Calculated properties

RPBE on r2SCAN geometries gives ruthenium impurity atoms dissolved in orthorhombic dinickel silicide [No. 62] (chemical potentials bounded by the elemental phases or spontaneous vacancy formation, competing compounds not considered) (remark: the same calculation in r2SCAN missed its lab check) an equilibrium Ea for Ni-vacancy-assisted diffusion from the ground-state site, Ni-rich of 2.37 eV and a Q (V_Ni mechanism, equilibrium, Si-rich, from the most stable site) of 1.59 eV.